ωB97M-V/SMD//B3LYP-D4 predicts that H2F3⁻-induced Si–N scission of Si(OSiH3)3-NHSiH3 (SiON cluster model) in water (with 3 extra explicit water molecules and 1 M etchant, via an associative route) (remark: this method missed its lab check; ωB97M-V's Si-N barriers are far below those from measured etch rates) has a gas-phase electronic component of the free-energy barrier at 25 °C of -83.8 kJ mol⁻¹, a contribution of implicit solvation to the free energy of activation at 25 °C of 56.2 kJ mol⁻¹, a zero-point vibrational energy (ZPVE) contribution to the Gibbs energy of activation at 25 °C of 11.0 kJ mol⁻¹, a thermal enthalpy contribution to the Gibbs free energy of activation at 25 °C of -5.1 kJ mol⁻¹ and an entropic barrier −TΔS‡ at 25 °C of 72.6 kJ mol⁻¹.